Calculated properties

At the DFT (r2SCAN) level, a native O interstitial in A-La₂O₃ (q = 0, O site (6 × La, 2.73 Å)) (remark: such values missed their lab check, which had only other elements) shows a La 3d binding energy shift relative to defect-free bulk in the initial-state approximation (single atom 2.4 Å from the defect centre) of -0.11 eV, a La 3d binding energy shift relative to defect-free bulk in the initial-state approximation (single atom 2.5 Å from the defect centre) of -0.11 eV, a La 3d binding energy shift relative to defect-free bulk in the initial-state approximation (single atom 2.6 Å from the defect centre) of 0.00 eV, a La 3d binding energy shift relative to defect-free bulk in the initial-state approximation (single atom 3.1 Å from the defect centre) of 0.00 eV and an average change in lanthanum 3d binding energy from its perfect-crystal value for 2 atoms 3.4 Å from the defect center (initial-state approximation) of -0.11 eV.